According to PBEsol on r2SCAN geometries, Ti migration by the vacancy mechanism in Mo (space group Im-3m) (on Mo's site, paired with a vacancy of Mo) (remark: the same calculation in r2SCAN missed its lab check on differences between solutes) has an activation energy of diffusion with equilibrium vacancies of 4.38 eV and an extrinsic diffusion activation energy (fixed vacancy concentration) of 1.40 eV.
At the RPBE on r2SCAN geometries level, vacancy-mediated platinum diffusion in tungsten disilicide (space group I4/mmm) (W sublattice, paired with V_W, rich limits at the elemental references or the onset of spontaneous vacancy formation, other compounds not considered) (remark: the same calculation in r2SCAN missed its lab check; may not be converged with the cell's size; an upper bound; diffusion in real samples may be far faster) shows an activation energy for diffusion including vacancy formation in the tungsten-rich limit of 8.66 eV and an activation energy for diffusion including vacancy formation in the silicon-rich limit of 7.75 eV.
According to r²SCAN, Cu migration by the vacancy mechanism in Ti5Si3 (space group P63/mcm) (on Ti's site, paired with a vacancy of Ti, rich limits set by the pure elements or spontaneous vacancies, ignoring other compounds) (remark: this method missed its lab check; diffusion in real samples may be far faster) has an activation energy for diffusion including vacancy formation in the titanium-rich limit of 5.24 eV and an activation energy for diffusion including vacancy formation in the silicon-rich limit of 3.93 eV.
According to PBEsol on r2SCAN geometries, vacancy-mediated gold diffusion in hafnium nitride (space group Fm-3m) (N sublattice, paired with V_N, rich limits at the elemental references or the onset of spontaneous vacancy formation, other compounds not considered) (remark: the same calculation in r2SCAN missed its lab check; diffusion in real samples may be far faster) has an activation energy for diffusion including vacancy formation in the hafnium-rich limit of 3.37 eV and an activation energy for diffusion including vacancy formation in the nitrogen-rich limit of 5.26 eV.
According to r²SCAN, vacancy-mediated rhodium diffusion in scandium trialuminide (space group Pm-3m) (Al sublattice, paired with V_Al, rich limits at the elemental references or the onset of spontaneous vacancy formation, other compounds not considered) (remark: this method missed its lab check; diffusion in real samples may be far faster) has an activation energy for diffusion including vacancy formation in the aluminum-rich limit of 3.27 eV and an activation energy for diffusion including vacancy formation in the scandium-rich limit of 2.61 eV.
At the PBEsol on r2SCAN geometries level, Al migration by the vacancy mechanism in MoSi2 (space group I4/mmm) (on Si's site, paired with a vacancy of Si, rich limits set by the pure elements or spontaneous vacancies, ignoring other compounds) (remark: the same calculation in r2SCAN missed its lab check; may not be converged with the cell's size; diffusion in real samples may be far faster) shows an activation energy for diffusion including vacancy formation in the molybdenum-rich limit of 2.41 eV and an activation energy for diffusion including vacancy formation in the silicon-rich limit of 3.32 eV.
At the RPBE on r2SCAN geometries level, vacancy-mediated cobalt diffusion in titanium silicon carbide (space group P63/mmc) (substitutional on the Si site, paired with V_Si) (remark: the same calculation in r2SCAN missed its lab check; a lower path may be missing; diffusion in real samples may be far faster) shows an equilibrium-vacancy diffusion activation energy with μ_Si set to bulk Si of 2.64 eV.
At the r²SCAN level, Ag migration by the vacancy mechanism in WC (space group P-6m2) (on W's site, paired with a vacancy of W, rich limits set by the pure elements or spontaneous vacancies, ignoring other compounds) (remark: this method missed its lab check; diffusion in real samples may be far faster) shows an activation energy for diffusion including vacancy formation in the tungsten-rich limit of 9.49 eV and an activation energy for diffusion including vacancy formation in the carbon-rich limit of 9.03 eV.
According to r²SCAN, vacancy-mediated silver diffusion in C1 N1 Ti2 (space group I41/amd) (ordered alloy, substitutional on the Ti site, paired with a Ti vacancy) (remark: this method missed its lab check; diffusion in real samples may be far faster) has an equilibrium-vacancy diffusion activation energy with μ_Ti set to bulk Ti of 9.37 eV.
At the r²SCAN level, vacancy-mediated sodium diffusion in tungsten (space group Im-3m) (substitutional on the W site, paired with V_W) (remark: this method missed its lab check on differences between solutes) shows an activation energy of diffusion with equilibrium vacancies of 5.15 eV and an extrinsic diffusion activation energy (fixed vacancy concentration) of 1.54 eV.
At the r²SCAN level, vacancy-mediated copper diffusion in diniobium nitride (space group P-31m) (Nb sublattice, paired with V_Nb, rich limits at the elemental references or the onset of spontaneous vacancy formation, other compounds not considered) (remark: this method missed its lab check; diffusion in real samples may be far faster) shows an activation energy for diffusion including vacancy formation in the niobium-rich limit of 5.59 eV and an activation energy for diffusion including vacancy formation in the nitrogen-rich limit of 4.01 eV.
According to RPBE on r2SCAN geometries, vacancy-mediated lithium diffusion in nickel monoaluminide (space group Pm-3m) (Al sublattice, paired with V_Al, rich limits at the elemental references or the onset of spontaneous vacancy formation, other compounds not considered) (remark: the same calculation in r2SCAN missed its lab check; an upper bound; diffusion in real samples may be far faster) has an activation energy for diffusion including vacancy formation in the nickel-rich limit of 2.61 eV and an activation energy for diffusion including vacancy formation in the aluminum-rich limit of 3.65 eV.